Within r²SCAN, YBeAl (space group P6₃/mmc) is found to have a magnetization M of 0.00 μB/atom.
Within r²SCAN+rVV10, CsHgI₂Br (space group Pbam) (non-spin-polarized) is found to have a density ρ of 5.44 g/cc and a cohesive energy of the solid of 2.18 eV/atom.
Within r²SCAN+rVV10, Mg4TeSe3 (space group P-6m2) is found to have an atomic volume of 21.7 Å³ per atom.
K₂MnTiCl₆ (space group Pmc2₁) was studied in r²SCAN+U, where its density ρ equals 2.48 g/cc and its formation energy with respect to competing phases equals 12 meV per atom.
SrMg₂N₂ (space group P3̄m1) was studied in AFQMC on cohesion (with the RPA's size correction), where its AFQMC atomization energy per atom equals 3.77 eV/atom and its correlation fraction of the cohesive energy (E_coh^corr/E_coh) equals 48 %.
Li₂AuIn (space group F4̄3m) was studied in GGA-PBE, where its density ρ equals 7.73 g/cc, its formation energy with respect to competing phases equals -65 meV per atom, its cohesive energy of the solid equals 2.63 eV/atom and its electronic DOS g(EF) equals 0.31 per eV per atom.
KFe4GeO8 (space group P3) was studied in r²SCAN, where its formation energy equals -1.68 eV/atom.
Within r²SCAN, LiV₅O₈ (space group Pmna) is found to have a formation energy of -2.58 eV/atom.
Within GGA-PBEsol, MnO(OH) (space group Cm) is found to have a density ρ of 4.06 g/cc. Measurements on MnO(OH) (manganite, P21/c) find a density of 4.38 g/cm³ (single crystal, calculated from X-ray cell).
Within r²SCAN, AcCu₃Mn₄O₁₂ (space group Im3̄) is found to have a formation energy of -1.88 eV/atom.
Within r²SCAN+rVV10, Zr2O3Te (space group P4/nmm) is found to have an atomic volume of 15.3 Å³ per atom.
NbCoPd₂ (space group I4/mmm) (double counting: fixed, kelvin: 600) was studied in PBEsol+DMFT at 600 K with a fixed double counting, where its share of the density of states projected onto magnetic ions at the poorer gap edge in dynamical mean-field theory (0 if there is no gap or a wide band sets it) equals 0.0 %.
NaNiO2 (space group P2/c) was studied in r²SCAN+U, where its formation energy equals -1.35 eV/atom.
YAlH₆ (space group R3̄m) was studied in r²SCAN, where its density ρ equals 3.00 g/cc, its formation energy with respect to competing phases equals 36 meV per atom and its cohesive energy of the solid equals 3.07 eV/atom.
Within r²SCAN, Np₂In₅Bi (space group Pbam) is found to have a formation energy of -0.40 eV/atom.
CsBF4 (space group I41/amd) was studied in HSE, where its computed direct gap Eg^dir equals 10.40 eV.
CuAuTe₂ (space group Pmm2) was studied in r²SCAN, where its atomic volume equals 25.1 Å³ per atom.
YBi₂O₄Br (space group P4/mmm) was studied in HSE, where its computed Eg equals 2.29 eV.
Sr₂IrNbO₆ (space group C2/m) was studied in r²SCAN, where its formation energy equals -2.62 eV/atom.
Within DD-r²SCANH with spin-orbit coupling, BaZn2F6 (space group P63/mcm) is found to have a DD-r²SCANH Eg(min. direct) − Eg(fundamental) of 0.12 eV.
Within r²SCAN+U, Sr7Ni2O12 (space group R32) is found to have a magnetization M of 0.10 μB/atom.
FeInO₂(OH)₂ (space group Cc) was studied in r²SCAN, where its density ρ equals 5.34 g/cc, its formation energy with respect to competing phases equals 40 meV per atom and its cohesive energy of the solid equals 4.37 eV/atom.
La₂MgIrO₆ (space group P2₁/c) was studied in a test of r²SCAN's magnetic order (no splitting calculated), where its HSE06-calculated average altermagnetic (AM) splitting of opposite-spin bands equals 0.000 eV.
La₂O₂(CO₃) (space group Ama2) was studied in r²SCAN, where its atomic volume equals 14.4 Å³ per atom.
Within r²SCAN, cubic RbNiF₃ (space group Pm3̄m) is found to have an E_AFM − EFM at the same geometry of -100.4 meV per magnetic atom, a change in E_AFM − EFM per 1% volume expansion of 2.94 meV per magnetic atom, a relative volume difference between parallel and antiparallel spin alignments (parallel minus antiparallel) of 0.80 %, a local moment size ratio mFM/m_AFM of 1.03, a relative reduction in EFM − E_AFM at ΔV/V = +1% of 2.9 % and an energy difference EFM − E_AFM at the same geometry of 100 meV per magnetic atom.
Within GGA-PBE, Y₂MgGeO₆ (space group P2₁/c) (non-spin-polarized) is found to have a computed direct gap Eg^dir of 2.97 eV.
ScFeH₄ (space group Cmcm) was studied in r²SCAN, where its formation energy equals -0.36 eV/atom.
Within an independent-particle absorption spectrum (r²SCAN+D3, shifted to HSE06's gap), NaSb₄F₁₃ (space group P1) (gap: HSE06, wavelength: 589, thickness: 500) is found to have an Abbe number of 35.6.
Within r²SCAN, AgSbSe₂ (space group R3̄m) is found to have a density ρ of 6.75 g/cc, a formation energy with respect to competing phases of 31 meV per atom and a cohesive energy of the solid of 2.83 eV/atom. In experiments on AgSbSe2 (R-3m), the density is 6.6 g/cm³ (rhombohedral).
natrophilite (NaMnPO₄) was studied in HSE, where its formation energy equals -2.34 eV/atom.
BiCuOS (space group P4/nmm) was studied in r²SCAN, where its density ρ equals 8.29 g/cc, its formation energy with respect to competing phases equals -27 meV per atom and its cohesive energy of the solid equals 3.76 eV/atom.
BeCo₂O₄ (space group Fd3̄m) was studied in r²SCAN, where its atomic volume equals 8.1 Å³ per atom.